[PBEsol on HSE06 geometries] wurtzite gallium nitride, K dopant on a Ga site, charge -1, spin 1/2, about Cs symmetry, nucleus: Ga with 4 N at 1.93 to 1.95 Å, 4.59 Å from the atom with the most spin, mean of 2 alike (remark: rough, as it's sensitive to the k-mesh; the isotropic part lacks core polarization): isotropic ⁶⁹Ga hyperfine coupling a = 0.30 MHz, axial ⁶⁹Ga hyperfine coupling b (A∥ = a + 2b) = 3.11 MHz